Simulation summary

DFT-r2SCAN run on MgHg2Te3 [P-3m1] finished: volume = 27.9 Å³/atom
PET-MAD-S 1.6 (machine-learned potential) run on HfTiP [P-62m] finished: volume = 16.1 Å³/atom
DFT-PBEsol run on Ni3O4 [Cmmm], +1.5% biaxial strain in the (001) plane finished: volume = 9.5 Å³/atom
DFT-r2SCAN run on In2MnZnF6 [Fm-3m], -3% strain applied along the [110] axis finished: volume = 14.4 Å³/atom